1. zinc blende ZnO co-doped with 16.7% Na and 16.7% In on the cation sites, zero pressure, one Zn32Na8In8O48 SQS: DFT-r2SCAN (remark: not checked against measurements) energy relative to the wurtzite phase 8.5 meV per formula unit
2. gas-phase ligand-exchange reaction TaH3Cl2 + BH3 → TaH4Cl + BH2Cl: collision-limit rate theory on PW6B95-D3(BJ)//ωB97X-D3(BJ) (remark: not checked against measurements; no saddle was found, and the real rate may be far lower; the pair may be trapped as a complex) log10 of an upper bound on the rate constant in cm³ molecule⁻¹ s⁻¹ (100 °C, high-pressure limit) -23.5, log10 of an upper bound on the rate constant in cm³ molecule⁻¹ s⁻¹ (200 °C, high-pressure limit) -20.2, log10 of an upper bound on the rate constant in cm³ molecule⁻¹ s⁻¹ (300 °C, high-pressure limit) -18.1, log10 of an upper bound on the rate constant in cm³ molecule⁻¹ s⁻¹ (400 °C, high-pressure limit) -16.6
3. AlNTi2 in P6_3/mmc, F interstitial (F_i), lowest-energy site, F coordinated by 3 Al and 2 Ti: DFT-r2SCAN shortest F-Al distance 2.05 Å, shortest F-Ti distance 2.23 Å, distance of F from the nearest ideal Al site 1.72 Å
4. α-cristobalite SiO2(101) surface with 4.9 single silanol groups per nm², band of the symmetric N-C stretch of CH2 bonded to C and N (mixed with the Si-N stretch of N bonded to two C and Si; C-C stretch of CH3 bonded to C; one mode per cell) at the reacting site after the step O-H* + SiMe3(NEt2) → O-SiMe2(NEt2)* + CH4, in-plane cell area of 1.6 nm²: r2SCAN+rVV10 (remark: such values missed their lab check in r2SCAN+rVV10; the product may have lower forms) harmonic wavenumber 894 cm-1
5. interstitial O atom beneath the Al3Ta(110) surface with Al termination, O: 1.4 at./nm², strongest-binding site 2.15–5 Å deep: rev-vdW-DF2 largest displacement of a host atom 0.21 Å, strain energy of the host lattice 0.54 eV
6. amorphous In-Ga-Zn-O (In:Ga:Zn = 2:1:3), Ga atom (bonded to 4 O at 1.81 to 1.88 Å), sample 5, generated by quenching, no defect introduced: LAK on r2SCAN geometries (remark: such values missed their lab check; a learned potential made the glass) quadrupole coupling C_Q of ⁷¹Ga -18.3 MHz
7. Rh(acac)3 on the Si-covered Rh(211) surface (Si coverage 4.5 nm⁻²), 1.78 nm² cell, acac: acetylacetonate: rev-vdW-DF2 (remark: this method missed its lab check on clean surfaces) adsorption energy (negative if bound) -2.83 eV, change in adsorption energy from the clean surface (positive if weaker) -0.01 eV
8. chlorinated (0001) surface of α-Al2O3 bearing 5.1 terminal chlorine atoms and 5.1 bridging OH groups per square nanometer, etch step *AlCl + HCl(g) → *AlCl-Cl + H (on 1 O) (HCl splitting its H-Cl bond), simulation cell of 1.37 nm²: RPBE//r2SCAN+rVV10 (remark: not checked against measurements) adsorption energy before reaction (negative if bound) 0.39 eV, reaction energy (from the separated reactants to the product) 0.71 eV, energy of the same dissociation (from the separated reactants to its lowest product found, which may be bonded otherwise than in the equation) 0.60 eV
9. a-Ga-Zn-O (cation ratio Ga:Zn = 1:1), O atom (bonded to 2 Ga and 1 Zn; 2.53 Å from the defect) at an O vacancy holding one H (charge -1; as H on metal; the missing O was bonded to 1 Ga and 3 Zn; nearest metals Zn at 1.7 Å, Ga at 1.7 Å, Zn at 1.8 Å, Zn at 2.1 Å and Zn at 3.7 Å): HSE06 on r2SCAN geometries (remark: such values missed their lab check; a learned potential made the glass; it may ionize in a larger cell; metals trap two of the electrons) quadrupole coupling C_Q of ¹⁷O 4.99 MHz
10. B1 MgO, B-F pair (B_Mg–F_O), charge +1, spin 1/2, about Cs symmetry, nucleus: Mg with 6 O at 2.04 to 2.11 Å and 1 B at 2.54 Å, 2.54 Å from the atom with the most spin, mean of 2 alike: r2SCAN on HSE06 geometries (remark: the isotropic part lacks core polarization) isotropic ²⁵Mg hyperfine coupling a -3.93 MHz, axial ²⁵Mg hyperfine coupling b (A∥ = a + 2b) -0.14 MHz
11. bare NiSi(010), in the setting Pnma, whose b is the shortest axis, surface Si atom (bonded to 4 Ni and Si, and to N of the adsorbate; level with the adsorbate-free surface's top heavy atom; one of 3 alike) beside intact adsorbed W(NtBu)2(NMe2)2, coverage 0.44 per nm²: PBEsol ΔSCF on r2SCAN+rVV10 geometries (remark: its lab check passed, but had no case like this; the thin slab distorts; the surface is metastable, as it has a lower form; partly dissociated, with a bond stretched by over 18%) core-level Si 2p3/2 binding energy (from the Fermi level, calibrated to one measured line) 99.84 eV, core-level Si 2p3/2 binding-energy shift (relative to the substrate's own line) 0.07 eV
12. amorphous Ni60Nb40 with one added Sb atom, atom relaxed after insertion at the largest voids, unweighted mean over sites: RPBE on r2SCAN geometries (remark: not checked against measurements; a learned potential made the glass) solution energy (against bulk Sb) 0.48 eV, solution energy at the easiest hop's saddle (against bulk Sb) 2.04 eV